Computed values

BeSi2O5 (P2/c) by DFT-r2SCAN -> mass that the first step takes up from ice 3.1 %